DFT results

* Sc2Ge (Pnma): r2SCAN mean imaginary part of the interband dielectric function from 800 to 2500 nm 29
* Ni5La2B4 (No. 12): r2SCAN mean imaginary part of the interband dielectric function from 800 to 2500 nm 31
* Pt3RhTi4 (No. 6): r2SCAN mean imaginary part of the interband dielectric function from 800 to 2500 nm 29
* CuPt4Pd2 (No. 12): r2SCAN mean imaginary part of the interband dielectric function from 800 to 2500 nm 85